Relaxed structures from a DFT study of these cases:
- MoO2Cl2 adsorbed on a full inhibitor layer of trimethoxy(propyl)silane (bound by Si(nPr)(OMe)3 + H* → SiC5H13O2* + CH4O; 2.0 per nm²) on amorphous WO3 with 4.1 OH per nm² (a model of tungsten's native oxide)
- the reaction O-H* + MoO2Cl2 → O-MoO2Cl* + HCl at a full inhibitor layer of trimethoxy(propyl)silane (bound by Si(nPr)(OMe)3 + H* → SiC5H13O2* + CH4O; 2.0 per nm²) on amorphous WO3 with 4.1 OH per nm² (a model of tungsten's native oxide)
- the reaction O-[C5H13O2Si]* + MoO2Cl2 → O-MoO2Cl* + [C5H13O2Si]Cl at a full inhibitor layer of trimethoxy(propyl)silane (bound by Si(nPr)(OMe)3 + H* → SiC5H13O2* + CH4O; 2.0 per nm²) on amorphous WO3 with 4.1 OH per nm² (a model of tungsten's native oxide)
- MoO2Cl2 adsorbed on a full inhibitor layer of trimethoxy(propyl)silane (bound by Si(nPr)(OMe)3 + H* → SiC5H13O2* + CH4O; 2.0 per nm²), less one molecule per cell, on amorphous WO3 with 4.1 OH per nm² (a model of tungsten's native oxide)
- the reaction O-H* + MoO2Cl2 → O-MoO2Cl* + HCl at a full inhibitor layer of trimethoxy(propyl)silane (bound by Si(nPr)(OMe)3 + H* → SiC5H13O2* + CH4O; 2.0 per nm²), less one molecule per cell, on amorphous WO3 with 4.1 OH per nm² (a model of tungsten's native oxide)
- the reaction O-[C5H13O2Si]* + MoO2Cl2 → O-MoOCl2(O[C5H13O2Si])* at a full inhibitor layer of trimethoxy(propyl)silane (bound by Si(nPr)(OMe)3 + H* → SiC5H13O2* + CH4O; 2.0 per nm²), less one molecule per cell, on amorphous WO3 with 4.1 OH per nm² (a model of tungsten's native oxide)

They can include metastable forms and reference structures, such as a clean host or a free molecule. Learned potentials proposed many of the starting structures, and made any amorphous part.

A slab (C15Cl2H42MoO83Si3W24), relaxed in r2SCAN+rVV10 with the first 41 atoms held:
170
Lattice="13 0 0 -6.5 11.2583 0 0 0 30" pbc="T T F"
O 9.265 6.312 6
O 4.03 7.802 6.834
O 5.083 1.396 6.901
O 6.802 7.093 6.995
W 8.525 6.497 7.505
O 9.619 2.319 7.848
W 5.19 7.299 7.954
O -4.59 11.031 8.09
O 8.461 4.839 8.161
O -3.351 7.589 8.39
W 5.209 1.922 8.495
O -0.436 8.037 8.541
O 4.078 3.421 8.591
O 6.772 2.964 8.651
O 0 2.267 8.779
O 4.562 5.848 8.786
O 1.914 5.646 9.039
W 8.707 3.062 9.056
O 5.324 8.605 9.173
O 6.236 0.538 9.312
O -2.498 9.727 9.434
O 3.776 1.086 9.534
O 7.17 6.813 9.628
W -1.751 8.041 9.59
W 3.143 4.679 9.686
W -3.952 10.958 9.659
O -5.116 9.355 10.006
O -2.032 6.262 10.066
O 8.383 1.628 10.191
O 9.856 3.882 10.182
O 2.038 3.284 10.321
W 0.402 2.379 10.408
O 1.269 0.734 10.642
W 6.707 8.163 10.662
O -0.513 4.042 10.75
W 7.045 0.512 11.014
O 11.819 1.503 11.228
O 2.555 7.682 11.188
O 1.342 10.29 11.179
O 3.686 5.254 11.291
O -0.996 8.367 11.286
O 5.668 9.827 11.299
W -1.93 4.949 11.441
O 5.263 7.306 11.615
O -3.474 10.329 11.744
O 5.382 0.178 11.765
O 9.249 5.732 11.975
O 7.737 7.895 12.211
W 5.101 11.234 12.192
O -0.995 6.108 12.43
W 3.585 7.04 12.374
O 7.296 1.615 12.57
O 3.193 1.563 12.697
O 0.583 2.677 12.745
O 3.439 11.005 12.712
O 10.592 3.741 12.785
W 3.878 0.033 12.958
W -0.661 8.181 13.171
W 8.792 6.797 13.341
O -2.703 7.729 13.301
O 1.048 8.796 13.302
O 2.228 6.149 13.503
O 3.638 8.491 13.544
O 6.099 11.246 13.629
O -1.331 9.696 13.736
O 4.558 5.816 13.913
O 7.213 5.869 13.935
O 5.306 0.938 14.245
O 2.593 3.585 14.23
O 6.171 3.467 14.331
W 6.842 1.808 14.4
W 0.76 3.189 14.411
W 2.463 9.807 14.392
O 7.945 0.017 14.496
O 9.687 5.451 14.538
O -3.748 10.682 14.475
O 8.704 2.836 14.592
O -0.733 4.222 14.611
W 10.242 3.705 14.695
O -0.511 7.198 14.748
O 11.077 1.89 14.778
H -0.738 6.254 14.832
W 3.048 5.291 14.974
O 8.34 8.014 14.975
W 6.148 5.255 15.313
O 4.013 10.558 15.281
O 0.56 1.749 15.441
W 11.88 0.493 15.665
W -4.569 9.64 15.72
O 1.957 8.958 15.807
O 1.361 4.568 15.905
O 4.453 4.562 15.968
O 6.832 10.509 16.015
O 5.85 6.925 16.111
H 2.444 7.566 16.112
O 2.845 6.65 16.185
O 6.929 1.661 16.279
H 3.823 2.022 16.388
H 0.652 5.068 16.388
H -0.952 10.832 16.357
O 10.497 3.894 16.545
O 7.241 4.649 16.477
O -3.445 9.683 17
O -0.69 5.697 17.146
H 0.454 10.007 17.088
O 11.566 0.893 17.29
H 0.546 7.333 17.283
C -0.535 10.418 17.274
C 3.807 2.155 17.475
H -3.319 6.861 17.479
O 4.594 8.752 17.502
Si 5.79 7.666 17.567
O 7.247 8.491 17.648
H -1.21 9.653 17.64
H 3.055 2.906 17.718
Si 6.441 1.787 17.843
Si -2.007 4.887 17.766
C -0.226 6.847 17.876
H 3.545 1.21 17.958
O 5.067 2.632 17.951
H -1.044 7.551 18.029
H 8.69 5.574 18.086
H 4.097 5.162 18.208
C -3.345 6.067 18.238
O 6.053 0.194 18.288
H 9.525 1.314 18.333
H 2.762 9.258 18.262
H -0.229 2.49 18.473
H 8.21 3.314 18.474
H 6.72 10.305 18.544
C 3.812 9.295 18.556
H 4.096 10.336 18.718
H 6.425 5.706 18.832
H 0.181 6.551 18.846
C 7.299 9.407 18.773
C 7.775 2.423 18.936
H 0.581 4.026 18.888
H -4.663 9.667 18.95
O -1.497 4.037 19.047
C 5.641 6.462 18.966
C -0.247 3.355 19.138
C 4.28 5.759 19.103
H 3.476 6.501 19.147
C 8.86 1.363 19.198
H 8.406 0.371 19.288
H 3.935 8.738 19.49
C -3.281 6.673 19.652
H -3.87 7.594 19.658
H 6.89 8.929 19.665
O -2.661 10.648 19.655
H 7.315 2.743 19.875
H -2.259 6.973 19.904
H 5.886 6.968 19.909
Cl 0.542 9.309 20.076
H -0.129 3.017 20.167
H 4.993 4.085 20.277
C 4.226 4.859 20.33
H 10.167 2.605 20.397
H 3.26 4.356 20.412
Mo -1.16 10.869 20.389
C 9.67 1.637 20.457
H 8.157 5.454 20.533
H 10.438 0.873 20.604
O 5.601 1.25 20.688
C 9.197 5.729 20.727
H 9.782 4.81 20.762
H 4.382 5.433 21.248
H 9.024 1.637 21.339
H 9.241 6.195 21.713
Cl -1.587 10.094 22.485

A slab (C15Cl2H42MoO83Si3W24), relaxed in r2SCAN+rVV10 with the first 41 atoms held:
170
Lattice="13 0 0 -6.5 11.2583 0 0 0 30" pbc="T T F"
O 9.265 6.312 6
O 4.03 7.802 6.834
O 5.083 1.396 6.901
O 6.802 7.093 6.995
W 8.525 6.497 7.505
O 9.619 2.319 7.848
W 5.19 7.299 7.954
O -4.59 11.031 8.09
O 8.461 4.839 8.161
O -3.351 7.589 8.39
W 5.209 1.922 8.495
O -0.436 8.037 8.541
O 4.078 3.421 8.591
O 6.772 2.964 8.651
O 0 2.267 8.779
O 4.562 5.848 8.786
O 1.914 5.646 9.039
W 8.707 3.062 9.056
O 5.324 8.605 9.173
O 6.236 0.538 9.312
O -2.498 9.727 9.434
O 3.776 1.086 9.534
O 7.17 6.813 9.628
W -1.751 8.041 9.59
W 3.143 4.679 9.686
W -3.952 10.958 9.659
O -5.116 9.355 10.006
O -2.032 6.262 10.066
O 8.383 1.628 10.191
O 9.856 3.882 10.182
O 2.038 3.284 10.321
W 0.402 2.379 10.408
O 1.269 0.734 10.642
W 6.707 8.163 10.662
O -0.513 4.042 10.75
W 7.045 0.512 11.014
O 11.819 1.503 11.228
O 2.555 7.682 11.188
O 1.342 10.29 11.179
O 3.686 5.254 11.291
O -0.996 8.367 11.286
O 5.672 9.83 11.3
W -1.932 4.949 11.441
O 5.259 7.306 11.619
O 5.385 0.173 11.756
O -3.481 10.348 11.757
O 9.238 5.734 11.979
O 7.737 7.89 12.202
W 5.105 11.234 12.198
O -1.007 6.105 12.436
W 3.581 7.035 12.375
O 3.223 1.62 12.609
O 7.284 1.634 12.56
O 3.439 11 12.699
O 0.6 2.669 12.762
O 10.585 3.741 12.782
W 3.878 0.091 12.939
W -0.684 8.198 13.173
W 8.783 6.795 13.345
O -2.712 7.73 13.318
O 1.031 8.798 13.277
O 2.242 6.125 13.516
O 3.627 8.484 13.542
O 6.094 11.225 13.645
O -1.351 9.714 13.731
O 4.569 5.81 13.941
O 7.206 5.911 13.982
O 5.29 0.971 14.226
O 6.18 3.494 14.347
O 2.61 3.552 14.276
W 6.835 1.833 14.391
W 0.763 3.173 14.432
W 2.434 9.803 14.368
O 7.921 0.015 14.47
O 9.681 5.452 14.539
O -3.742 10.815 14.484
O 8.701 2.834 14.586
O -0.737 4.197 14.612
W 10.24 3.704 14.692
O 11.064 1.877 14.766
O -0.514 7.225 14.754
H -0.756 6.289 14.863
O 8.293 8.102 14.927
W 3.068 5.27 14.988
O 3.973 10.561 15.267
W 6.158 5.276 15.37
O 0.533 1.735 15.462
W 11.836 0.484 15.679
W -4.592 9.724 15.661
O 1.92 8.94 15.77
O 1.352 4.573 15.9
O 4.465 4.56 16.014
H 2.426 7.536 16.077
O 6.786 10.481 16.066
O 2.851 6.639 16.204
O 5.828 6.91 16.199
O 6.92 1.65 16.259
H -0.888 10.863 16.334
H 0.64 5.079 16.371
O 10.493 3.887 16.537
O 7.293 4.649 16.479
H 3.921 2.104 16.91
O -3.552 9.662 17.006
O -0.713 5.708 17.106
H 0.382 9.876 17.11
O 11.471 0.902 17.287
H 0.545 7.325 17.263
C -0.557 10.402 17.263
O 4.557 8.912 17.422
H -3.441 6.711 17.574
Si 5.616 7.699 17.628
H -1.332 9.725 17.605
Si -1.969 4.841 17.774
C -0.267 6.871 17.826
Si 6.668 1.714 17.882
H -1.08 7.591 17.91
O 7.109 8.361 17.868
H 3.024 10.175 17.883
H 9.044 1.893 18.004
C 4.079 2.406 17.951
H 0.045 2.744 17.974
H 3.489 3.302 18.139
O 5.448 2.729 18.193
O 6.116 0.162 18.286
H 8.748 5.384 18.332
C 3.517 9.299 18.307
C -3.317 5.953 18.361
H 2.779 8.501 18.42
H 3.749 1.605 18.615
H 4.251 5.956 18.59
C 8.255 2.126 18.732
H 6.555 5.009 18.819
H 0.082 6.598 18.825
H 6.598 10.172 18.773
H 8.293 3.214 18.86
C -0.098 3.271 18.919
O -1.359 3.935 18.968
C 5.074 6.565 18.989
C 7.204 9.283 18.97
H 0.714 3.991 19.059
H -4.753 9.569 19.081
H 3.908 9.568 19.293
C 6.153 5.662 19.596
O -2.641 10.56 19.593
H 10.696 1.203 19.728
H -0.074 2.543 19.729
C -3.174 6.636 19.732
H -2.227 7.181 19.802
H 4.622 7.179 19.779
H -3.955 7.397 19.806
H 6.985 6.28 19.949
H 6.861 8.809 19.895
H 8.356 0.349 19.957
C 8.568 1.417 20.059
Cl 0.517 9.237 20.08
H 4.81 4.167 20.4
Mo -1.174 10.818 20.377
C 10.017 1.583 20.495
O 5.524 1.21 20.657
H 10.263 2.633 20.655
C 5.622 4.812 20.741
H 7.901 1.789 20.839
H -2.456 4.971 20.927
H 8.788 5.096 20.856
C 9.713 5.676 20.91
H 6.397 4.159 21.149
H 10.203 1.04 21.424
H 5.245 5.437 21.554
H -3.29 6.221 21.855
Cl -1.638 10.06 22.469

A slab (C15Cl2H42MoO83Si3W24), relaxed in r2SCAN+rVV10 with the first 41 atoms held:
170
Lattice="13 0 0 -6.5 11.2583 0 0 0 30" pbc="T T F"
O 9.265 6.312 6
O 4.03 7.802 6.834
O 5.083 1.396 6.901
O 6.802 7.093 6.995
W 8.525 6.497 7.505
O 9.619 2.319 7.848
W 5.19 7.299 7.954
O -4.59 11.031 8.09
O 8.461 4.839 8.161
O -3.351 7.589 8.39
W 5.209 1.922 8.495
O -0.436 8.037 8.541
O 4.078 3.421 8.591
O 6.772 2.964 8.651
O 0 2.267 8.779
O 4.562 5.848 8.786
O 1.914 5.646 9.039
W 8.707 3.062 9.056
O 5.324 8.605 9.173
O 6.236 0.538 9.312
O -2.498 9.727 9.434
O 3.776 1.086 9.534
O 7.17 6.813 9.628
W -1.751 8.041 9.59
W 3.143 4.679 9.686
W -3.952 10.958 9.659
O -5.116 9.355 10.006
O -2.032 6.262 10.066
O 8.383 1.628 10.191
O 9.856 3.882 10.182
O 2.038 3.284 10.321
W 0.402 2.379 10.408
O 1.269 0.734 10.642
W 6.707 8.163 10.662
O -0.513 4.042 10.75
W 7.045 0.512 11.014
O 11.819 1.503 11.228
O 2.555 7.682 11.188
O 1.342 10.29 11.179
O 3.686 5.254 11.291
O -0.996 8.367 11.286
O 5.669 9.825 11.299
W -1.931 4.949 11.439
O 5.262 7.304 11.614
O -3.471 10.327 11.743
O 5.385 0.174 11.768
O 9.247 5.737 11.974
O 7.734 7.899 12.213
W 5.099 11.233 12.191
O -0.997 6.106 12.429
W 3.585 7.038 12.373
O 7.295 1.619 12.571
O 3.198 1.561 12.691
O 0.591 2.673 12.736
O 3.437 11.003 12.708
O 10.588 3.742 12.783
W 3.877 0.031 12.96
W -0.664 8.183 13.173
W 8.792 6.802 13.341
O -2.704 7.736 13.297
O 1.046 8.795 13.296
O 2.232 6.146 13.505
O 3.638 8.489 13.544
O 6.094 11.248 13.628
O -1.33 9.697 13.745
O 4.564 5.813 13.914
O 7.215 5.872 13.938
O 5.306 0.939 14.246
O 2.604 3.581 14.221
W 6.846 1.801 14.402
W 0.767 3.188 14.402
O 6.177 3.465 14.35
W 2.462 9.803 14.391
O 7.946 0.016 14.49
O 9.689 5.457 14.533
O -3.755 10.686 14.469
O 8.706 2.844 14.601
O -0.722 4.227 14.597
W 10.245 3.711 14.692
O -0.514 7.189 14.747
O 11.077 1.895 14.772
H -0.707 6.235 14.792
W 3.058 5.282 14.972
O 8.343 8.022 14.98
W 6.159 5.254 15.319
O 4.008 10.558 15.278
O 0.553 1.757 15.442
W 11.869 0.5 15.669
W -4.574 9.65 15.724
O 1.944 8.952 15.798
O 1.369 4.554 15.895
O 4.46 4.567 15.978
O 6.83 10.531 16.014
O 5.86 6.927 16.116
H 2.392 7.534 16.107
O 2.844 6.645 16.185
O 6.94 1.639 16.281
H 3.851 2.011 16.322
H 0.643 5.033 16.377
H -0.915 10.78 16.406
O 10.519 3.914 16.534
O 7.264 4.666 16.479
O -3.442 9.71 16.996
H 0.493 9.962 17.14
O -0.602 5.606 17.248
O 11.531 0.898 17.289
H -3.627 6.524 17.289
C -0.493 10.381 17.327
C 3.813 2.099 17.413
O 4.597 8.772 17.495
Si 5.79 7.682 17.563
O 7.233 8.536 17.638
H 3.039 2.822 17.674
H -0.019 7.538 17.707
H -1.171 9.626 17.713
Si 6.45 1.773 17.843
Si -1.984 4.858 17.793
H 3.563 1.129 17.852
O 5.052 2.582 17.931
H 1.152 6.266 18.121
C 0.093 6.531 18.108
H 0.038 2.945 18.186
H 4.116 5.189 18.23
C -3.325 6.045 18.229
O 6.115 0.177 18.321
H 2.719 8.658 18.345
H 8.198 3.335 18.362
H 3.505 10.249 18.388
H 8.809 5.444 18.532
C 3.669 9.175 18.489
H 6.575 10.309 18.538
H 9.602 1.462 18.714
C 7.248 9.476 18.748
H 6.464 5.746 18.842
C 7.733 2.523 18.926
H -4.734 9.831 18.873
C 5.669 6.491 18.976
H -2.221 7.759 18.977
O -1.593 3.933 19.062
C 4.318 5.773 19.13
H -0.292 6.497 19.128
C -0.405 3.151 19.164
H 3.513 6.512 19.209
C -3.044 7.113 19.297
H -3.914 7.768 19.348
C 8.805 1.553 19.457
H 4.034 8.969 19.501
H 8.389 0.549 19.583
H -0.662 2.2 19.63
H 6.932 8.972 19.664
O -2.626 10.706 19.695
H 7.2 2.984 19.763
H 0.324 3.676 19.787
H 5.912 7.011 19.911
Cl 0.553 9.313 20.154
H 5.053 4.079 20.263
C 4.29 4.854 20.344
H 3.325 4.351 20.437
Mo -1.121 10.913 20.426
O 5.673 1.294 20.691
H 9.825 3.006 20.701
H -1.871 5.926 20.707
C -2.767 6.55 20.685
C 9.384 2.012 20.789
H 9.402 5.923 21.02
H 10.161 1.327 21.139
H 4.465 5.413 21.267
H -2.636 7.354 21.411
H 8.603 2.048 21.552
Cl -1.564 10.199 22.541

A slab (C15H42O81Si3W24), relaxed in r2SCAN+rVV10 with the first 41 atoms held:
165
Lattice="13 0 0 -6.5 11.2583 0 0 0 30" pbc="T T F"
O 9.265 6.312 6
O 4.03 7.802 6.834
O 5.083 1.396 6.901
O 6.802 7.093 6.995
W 8.525 6.497 7.505
O 9.619 2.319 7.848
W 5.19 7.299 7.954
O -4.59 11.031 8.09
O 8.461 4.839 8.161
O -3.351 7.589 8.39
W 5.209 1.922 8.495
O -0.436 8.037 8.541
O 4.078 3.421 8.591
O 6.772 2.964 8.651
O 0 2.267 8.779
O 4.562 5.848 8.786
O 1.914 5.646 9.039
W 8.707 3.062 9.056
O 5.324 8.605 9.173
O 6.236 0.538 9.312
O -2.498 9.727 9.434
O 3.776 1.086 9.534
O 7.17 6.813 9.628
W -1.751 8.041 9.59
W 3.143 4.679 9.686
W -3.952 10.958 9.659
O -5.116 9.355 10.006
O -2.032 6.262 10.066
O 8.383 1.628 10.191
O 9.856 3.882 10.182
O 2.038 3.284 10.321
W 0.402 2.379 10.408
O 1.269 0.734 10.642
W 6.707 8.163 10.662
O -0.513 4.042 10.75
W 7.045 0.512 11.014
O 11.819 1.503 11.228
O 2.555 7.682 11.188
O 1.342 10.29 11.179
O 3.686 5.254 11.291
O -0.996 8.367 11.286
O 5.669 9.83 11.3
W -1.931 4.948 11.439
O 5.261 7.307 11.617
O 5.381 0.171 11.756
O -3.484 10.344 11.765
O 9.236 5.73 11.987
O 7.735 7.894 12.21
W 5.099 11.233 12.196
O -1.005 6.107 12.433
W 3.582 7.038 12.375
O 3.217 1.609 12.627
O 7.295 1.623 12.552
O 3.439 10.996 12.715
O 0.578 2.655 12.756
O 10.598 3.743 12.784
W 3.885 0.082 12.944
W -0.681 8.193 13.174
W 8.783 6.8 13.346
O -2.712 7.733 13.308
O 1.035 8.799 13.294
O 2.225 6.12 13.491
O 3.624 8.48 13.549
O 6.093 11.232 13.639
O -1.345 9.708 13.734
O 4.554 5.814 13.931
O 7.212 5.918 13.998
O 5.301 0.973 14.232
O 2.585 3.554 14.232
O 6.178 3.507 14.297
W 6.84 1.843 14.389
W 0.755 3.156 14.425
W 2.43 9.804 14.384
O 7.928 0.02 14.483
O 9.694 5.461 14.545
O -3.718 10.802 14.508
O 8.71 2.853 14.556
O -0.731 4.202 14.618
W 10.245 3.715 14.691
O 11.064 1.881 14.783
H -0.727 6.261 14.825
O -0.522 7.209 14.754
W 3.042 5.265 14.964
O 8.325 8.084 14.958
W 6.131 5.253 15.348
O 3.99 10.547 15.285
O 0.55 1.71 15.452
W 11.843 0.48 15.671
W -4.589 9.716 15.672
O 1.932 8.953 15.797
O 1.362 4.529 15.916
O 4.437 4.524 15.973
O 6.772 10.444 16.034
H 2.443 7.555 16.085
O 6.966 1.744 16.236
O 2.813 6.627 16.169
O 5.789 6.889 16.193
H 3.977 1.903 16.39
H 0.656 5.029 16.399
O 10.487 3.888 16.546
O 7.223 4.625 16.5
H -1.202 10.828 16.468
H 0.028 9.615 16.851
O -3.608 9.682 17.064
O -0.686 5.665 17.176
O 11.527 0.875 17.298
C -0.676 10.325 17.285
H -3.322 6.884 17.377
H 0.666 7.195 17.384
C 3.914 1.94 17.482
O 4.403 8.668 17.54
Si 5.612 7.594 17.664
Si 6.587 1.582 17.846
H 3.166 2.686 17.755
Si -2.046 4.899 17.759
H 3.597 0.961 17.857
C -0.215 6.817 17.896
H -0.979 7.593 17.902
O 7.045 8.39 17.881
H -1.414 9.799 17.888
H 8.655 5.628 17.995
O 5.152 2.326 18.064
O 0.032 11.238 18.12
H 3.806 5.11 18.176
C -3.377 6.112 18.156
H 2.611 9.361 18.251
H -0.432 2.413 18.644
H 8.263 3.2 18.592
C 3.646 9.263 18.585
H 6.475 10.244 18.647
H 9.581 1.141 18.693
H 4.033 10.261 18.8
H 0.47 3.934 18.88
H 6.14 5.575 18.877
H 0.046 6.548 18.924
C 7.076 9.373 18.923
C 7.802 2.309 19.029
C 5.365 6.341 19.01
O -1.602 4.074 19.082
C 3.992 5.661 19.099
H -4.89 9.681 19.063
C -0.386 3.34 19.217
H 3.202 6.416 19.165
C 8.871 1.315 19.506
H -3.91 7.69 19.505
H 3.672 8.664 19.501
C -3.344 6.758 19.552
H 8.401 0.351 19.715
H -2.323 7.038 19.83
H 7.212 2.664 19.885
H 6.701 8.959 19.865
H 5.599 6.823 19.97
H 4.642 3.909 20.184
H -0.259 3.103 20.274
H 2.916 4.237 20.342
C 3.901 4.706 20.282
H 8.033 5.603 20.4
H 10.124 2.736 20.559
C 9.069 5.86 20.632
C 9.619 1.789 20.746
H 9.629 4.928 20.718
H 10.372 1.059 21.053
H 4.081 5.227 21.227
H 8.931 1.93 21.584
H 9.083 6.354 21.606

A slab (C15H42O81Si3W24), relaxed in r2SCAN+rVV10 with the first 41 atoms held:
165
Lattice="13 0 0 -6.5 11.2583 0 0 0 30" pbc="T T F"
O 9.265 6.312 6
O 4.03 7.802 6.834
O 5.083 1.396 6.901
O 6.802 7.093 6.995
W 8.525 6.497 7.505
O 9.619 2.319 7.848
W 5.19 7.299 7.954
O -4.59 11.031 8.09
O 8.461 4.839 8.161
O -3.351 7.589 8.39
W 5.209 1.922 8.495
O -0.436 8.037 8.541
O 4.078 3.421 8.591
O 6.772 2.964 8.651
O 0 2.267 8.779
O 4.562 5.848 8.786
O 1.914 5.646 9.039
W 8.707 3.062 9.056
O 5.324 8.605 9.173
O 6.236 0.538 9.312
O -2.498 9.727 9.434
O 3.776 1.086 9.534
O 7.17 6.813 9.628
W -1.751 8.041 9.59
W 3.143 4.679 9.686
W -3.952 10.958 9.659
O -5.116 9.355 10.006
O -2.032 6.262 10.066
O 8.383 1.628 10.191
O 9.856 3.882 10.182
O 2.038 3.284 10.321
W 0.402 2.379 10.408
O 1.269 0.734 10.642
W 6.707 8.163 10.662
O -0.513 4.042 10.75
W 7.045 0.512 11.014
O 11.819 1.503 11.228
O 2.555 7.682 11.188
O 1.342 10.29 11.179
O 3.686 5.254 11.291
O -0.996 8.367 11.286
O 5.675 9.829 11.304
W -1.931 4.946 11.44
O 5.259 7.31 11.625
O -3.478 10.335 11.746
O 5.382 0.169 11.762
O 9.247 5.731 11.974
O 7.742 7.898 12.206
W 5.105 11.235 12.199
O -0.994 6.102 12.424
W 3.58 7.043 12.38
O 7.274 1.642 12.549
O 3.195 1.578 12.678
O 3.443 10.996 12.709
O 0.592 2.704 12.774
O 10.599 3.737 12.784
W 3.876 0.049 12.952
W -0.667 8.19 13.166
W 8.799 6.801 13.337
O -2.698 7.733 13.286
O 1.044 8.8 13.288
O 2.23 6.14 13.531
O 3.62 8.484 13.555
O 6.096 11.245 13.641
O -1.334 9.7 13.741
O 4.549 5.81 13.932
O 7.204 5.894 13.917
O 5.292 0.961 14.232
O 6.149 3.504 14.339
O 2.604 3.578 14.311
W 6.823 1.836 14.382
W 0.755 3.199 14.445
W 2.434 9.819 14.386
O 7.938 0.039 14.454
O 8.684 2.846 14.543
O 9.681 5.451 14.533
O -3.744 10.714 14.473
O -0.756 4.21 14.644
W 10.226 3.696 14.691
H -0.729 6.22 14.749
O -0.513 7.17 14.723
O 11.054 1.874 14.797
W 3.05 5.301 15.01
O -4.636 8.04 14.968
W 6.152 5.29 15.302
O 3.997 10.546 15.283
O 0.537 1.754 15.456
W 11.863 0.478 15.683
W -4.539 9.662 15.723
O 1.887 8.984 15.793
O 1.336 4.611 15.921
O 4.462 4.617 16.037
O 6.854 10.513 16.037
O 5.854 6.991 16.063
H 2.374 7.563 16.091
O 6.947 1.688 16.238
O 2.841 6.687 16.215
H 3.849 1.892 16.273
H 0.634 5.098 16.416
O 10.409 3.852 16.549
O 7.27 4.725 16.461
O -3.405 9.7 16.999
H 0.346 7.374 17.144
O -0.795 5.681 17.196
O 11.529 0.873 17.302
C 3.817 1.744 17.356
H -1.375 7.673 17.385
Si 5.794 7.732 17.516
O 4.763 8.975 17.521
H 2.888 1.233 17.618
H 9.104 6.245 17.593
C -0.546 7.016 17.651
O 7.305 8.435 17.658
O 4.897 0.932 17.794
Si 6.481 1.29 17.766
H 3.832 2.725 17.842
Si -2.016 4.755 17.802
H 3.004 9.97 17.804
H -0.834 9.869 18.152
O 0.761 11.207 18.242
H 0.801 9.173 18.263
C 3.638 9.262 18.333
H 4.425 6.055 18.435
H 6.499 3.606 18.536
C 9.552 5.734 18.455
H 3.062 8.356 18.549
C 0.153 9.977 18.606
H 6.935 10.261 18.597
H 8.048 2.835 18.707
H 8.805 4.979 18.735
H 6.095 5.629 18.681
H -0.383 7.033 18.733
C 5.385 6.456 18.795
C 7.413 9.303 18.811
C 6.975 2.681 18.873
O -1.28 3.78 18.871
H -4.531 9.446 19.021
H 10.256 2.306 19.116
H -2.722 7.608 19.259
H 3.958 9.72 19.274
C 11.1 2.76 19.641
C -3.264 6.727 19.611
H 6.93 8.844 19.676
H 0.053 9.918 19.695
H 11.836 1.978 19.822
H 8.745 7.091 19.903
C 5.254 6.834 20.276
C 6.696 2.437 20.358
H 4.807 7.826 20.39
H 5.614 2.439 20.529
H 7.044 1.438 20.644
H 10.764 3.17 20.597
H -1.567 5.79 20.608
H 3.386 5.813 20.662
H 6.251 6.898 20.725
C -2.572 6.151 20.84
H 7.097 4.489 20.948
H 4.81 4.814 20.932
C 4.41 5.823 21.044
H 8.456 3.393 21.168
C 7.37 3.474 21.249
H 9.864 5.306 21.244
H -2.488 6.899 21.63
H 4.37 6.055 22.11
H 7.101 3.351 22.3
